Computed values

* a-InGaZnO₄ (low density, 4.75 g/cc), In atom (bonded to 5 O; 2.64 Å from the defect) at interstitial H (charge +1; as a hydroxyl; nearest metals Zn at 2.3 Å, Zn at 2.4 Å, In at 2.6 Å, Zn at 2.7 Å and Ga at 2.9 Å): r²SCAN (remark: such values missed their lab check, which had only other elements; a learned potential made the glass) C_Q (e²qQ/h) of ¹¹⁵In 268 MHz, electric field gradient asymmetry parameter 0.30
* amorphous mixed oxide of indium, gallium and zinc in the atomic proportions 4:1:1, In atom (bonded to 6 O at 2.09 to 2.25 Å), quenched, defect-free, sample ID 1: HSE06 on r2SCAN geometries (remark: such values missed their lab check, which had only other elements; a learned potential made the glass) C_Q (e²qQ/h) of ¹¹⁵In -175 MHz
* amorphous oxide of In and Zn in the atomic ratio 1:1, In atom (bonded to 6 O; 3.88 Å from the defect) at interstitial H (charge -1; as H on metal; nearest metals In at 2.0 Å, In at 2.0 Å, Zn at 2.8 Å, In at 2.9 Å and In at 3.8 Å): HSE06 on r2SCAN geometries (remark: such values missed their lab check, which had only other elements; a learned potential made the glass; usually not the lowest form at this charge) C_Q (e²qQ/h) of ¹¹⁵In -190 MHz
* amorphous In2O3, In atom (neighbours O at 2.11, 2.15, 2.17, 2.21 and 2.25 Å; H at 1.93 Å; nearest metal In at 3.23 Å; 1.93 Å from the defect) at an O vacancy holding two H (charge +2; as one H on metal and a hydroxyl; the missing O was bonded to 4 In; nearest metals In at 1.9 Å, In at 2.2 Å, In at 2.3 Å, In at 2.5 Å and In at 3.7 Å): HSE06 on r2SCAN geometries (remark: such values missed their lab check, which had only other elements; a learned potential made the glass) C_Q (e²qQ/h) of ¹¹⁵In 88 MHz, electric field gradient asymmetry parameter 0.87
* amorphous In-Ga oxide (In:Ga = 1:1), In atom (bonded to 4 O at 2.00 to 2.14 Å), defect-free, quenched sample 4: LAK on r2SCAN geometries (remark: such values missed their lab check, which had only other elements; a learned potential made the glass; the sign means little, as η is near 1) C_Q (e²qQ/h) of ¹¹⁵In 316 MHz
* amorphous oxide of In and Ga in the atomic ratio 3:1, In atom (bonded to 6 O at 2.10 to 2.48 Å), quenched, defect-free, sample ID 2: r²SCAN (remark: such values missed their lab check, which had only other elements; a learned potential made the glass) C_Q (e²qQ/h) of ¹¹⁵In 229 MHz, electric field gradient asymmetry parameter 0.49
* amorphous mixed oxide of indium, gallium and zinc in the atomic proportions 1:1:4, In atom (bonded to 4 O; 3.43 Å from the defect) at an O vacancy (charge 0; the missing O was bonded to 4 Zn; nearest metals Zn at 1.7 Å, Zn at 1.8 Å, Zn at 2.0 Å, Zn at 2.1 Å and Zn at 2.8 Å): r²SCAN (remark: such values missed their lab check, which had only other elements; a learned potential made the glass) C_Q (e²qQ/h) of ¹¹⁵In -172 MHz, electric field gradient asymmetry parameter 0.54
* amorphous mixed oxide of indium, gallium and zinc in the atomic proportions 4:2:3, In atom (bonded to 4 O; to 5 O without the defect; 2.57 Å from the defect) at an O vacancy holding two H (charge +2; as one H on metal and a hydroxyl; the missing O was bonded to 4 In; nearest metals In at 2.1 Å, In at 2.3 Å, In at 2.6 Å, In at 2.6 Å and In at 3.3 Å): HSE06 on r2SCAN geometries (remark: such values missed their lab check, which had only other elements; a learned potential made the glass) C_Q (e²qQ/h) of ¹¹⁵In 184 MHz
* amorphous mixed oxide of indium, gallium and zinc in the atomic proportions 5:1:3, In atom (bonded to 5 O; 3.89 Å from the defect) at an O vacancy (charge +2; the missing O was bonded to 4 In; nearest metals In at 2.2 Å, In at 2.4 Å, In at 2.4 Å, In at 2.4 Å and Zn at 3.6 Å): LAK on r2SCAN geometries (remark: such values missed their lab check, which had only other elements; a learned potential made the glass; the sign means little, as η is near 1) C_Q (e²qQ/h) of ¹¹⁵In 203 MHz
* amorphous In-Ga-Zn oxide (In:Ga:Zn = 3:1:1), In atom (bonded to 5 O and 1 H; to 6 O without the defect; 2.37 Å from the defect) at an O vacancy holding one H (charge -1; as H on metal; the missing O was bonded to 3 In and 1 Ga; nearest metals Ga at 1.4 Å, In at 2.0 Å, In at 2.5 Å, In at 3.6 Å and Ga at 3.9 Å): HSE06 on r2SCAN geometries (remark: such values missed their lab check, which had only other elements; a learned potential made the glass; metals trap two of the electrons, and in HSE06 such forms are almost never as stable as charge +1) C_Q (e²qQ/h) of ¹¹⁵In -239 MHz
* amorphous mixed oxide of indium, gallium and zinc in the atomic proportions 3:1:2, In atom (bonded to 5 O; 2.97 Å from the defect) at interstitial H (charge +1; as a hydroxyl; nearest metals In at 2.6 Å, In at 2.7 Å, Ga at 2.9 Å, In at 3.0 Å and Ga at 3.1 Å): HSE06 on r2SCAN geometries (remark: such values missed their lab check, which had only other elements; a learned potential made the glass) C_Q (e²qQ/h) of ¹¹⁵In -204 MHz
* amorphous mixed oxide of indium, gallium and zinc in the atomic proportions 2:1:1, In atom (bonded to 4 O; to 5 O without the defect; 2.65 Å from the defect) at an O vacancy holding two H (charge 0; as two H on metals; the missing O was bonded to 4 In; nearest metals In at 1.9 Å, In at 2.4 Å, In at 2.6 Å, In at 3.5 Å and In at 3.6 Å): HSE06 on r2SCAN geometries (remark: such values missed their lab check, which had only other elements; a learned potential made the glass; includes a lasting rearrangement of the glass) C_Q (e²qQ/h) of ¹¹⁵In -240 MHz